## K$_{2}$InH$_{5}$ (P4/mmm, tetragonal)
PBEsol results
lowest zone-centre optic mode frequency (negative when imaginary): 69.03 1/cm
mean high-frequency relative permittivity: 3.594
isotropically averaged refractive index n(λ → ∞): 1.896

## HfNb2Mo3 (Cmmm)
PBEsol results
lowest zone-centre optic mode frequency (negative when imaginary): 114.5 1/cm

## W$_{2}$MoS$_{6}$ (Cm, monoclinic), biaxially strained by -1.2% in the (001) plane
PET-OMat-S+D3(BJ) (machine-learned potential) results
lowest zone-centre optic mode frequency (negative when imaginary): 109.5 1/cm

## CdSiN$_{2}$ (I$\bar{4}$2d, tetragonal), 8 GPa
r2SCAN results
lowest zone-centre optic mode frequency (negative when imaginary): 133.0 1/cm
lattice thermal conductivity (κ$_{xx}$ + κ$_{yy}$ + κ$_{zz}$)/3 at 300 K: 30.67 W m⁻¹ K⁻¹
κ$_{lat}$ ⊥ c at 300 K: 31.95 W m⁻¹ K⁻¹
lattice contribution to the c-axis thermal conductivity at 300 K: 28.13 W m⁻¹ K⁻¹
directionally averaged lattice thermal conductivity at 300 K without isotope scattering: 32.97 W m⁻¹ K⁻¹

## MnP-type NiSi (Pnma), -1% uniaxial strain along [100]
SevenNet-l3i5 (machine-learned potential) results
lowest zone-centre optic mode frequency (negative when imaginary): 120.8 1/cm

## AgFeSe2 (I-42d), on the lattice of AgFeS2
PBEsol results
lowest zone-centre optic mode frequency (negative when imaginary): -54.44 1/cm

## CaAgSb (F$\bar{4}$3m, cubic)
PET-OMat-S (machine-learned potential) results
lowest zone-centre optic mode frequency (negative when imaginary): 112.3 1/cm

## D022 VNi$_{3}$ (I4/mmm, tetragonal), +1.5% biaxial strain parallel to (001), zero out-of-plane strain
MEAM (force field) results
lowest zone-centre optic mode frequency (negative when imaginary): 150.3 1/cm

## Sr$_{2}$AgAuO$_{4}$ (C2/m, monoclinic), biaxially strained by +1% in the (100) plane
LDA results
lowest zone-centre optic mode frequency (negative when imaginary): 64.27 1/cm

## Zr2AuC (R-3m)
MACE-MPA-0 (machine-learned potential) results
lowest zone-centre optic mode frequency (negative when imaginary): 71.32 1/cm

## SrSnP (P4/nmm, tetragonal)
PBEsol results
lowest zone-centre optic mode frequency (negative when imaginary): 49.67 1/cm

## ZrSnO$_{4}$ (C2/c, monoclinic)
PBEsol results
lowest zone-centre optic mode frequency (negative when imaginary): 132.6 1/cm
lattice thermal conductivity (κ$_{xx}$ + κ$_{yy}$ + κ$_{zz}$)/3 at 300 K: 6.184 W m⁻¹ K⁻¹
directionally averaged lattice thermal conductivity at 300 K without isotope scattering: 6.230 W m⁻¹ K⁻¹